DFT results

| Formula | Symmetry | Method | Result |
|---|---|---|---|
| CoAs2Te2O10 | P-1 | r2SCAN+U shifted to the HSE06 gap | principal refractive index at 589 nm (15° from a) 2.15; n(589 nm, E nearly ⊥ ac) 2.30; principal refractive index at 589 nm (axis inclined 10° to c) 2.41 |
| RbEuP4O12 | P2_1/c, #14 | r2SCAN shifted to the HSE06 gap | principal refractive index at 589 nm (61° from a) 1.57; principal refractive index at 589 nm (axis inclined 26° to c) 1.60; RI at 589 nm (along b) 1.60 |
| RbNaNpF6 | P-31c | r2SCAN shifted to the HSE06 gap | ordinary refractive index at 589 nm 1.41; refractive index along the c axis at 589 nm 1.40 |
| FeH2Cl2 | Cccm | r2SCAN+U+rVV10 shifted to the HSE06 gap | n (E ∥ a, λ = 589 nm) 1.73; RI at 589 nm (along b) 1.71; refractive index along the c axis at 589 nm 1.69 |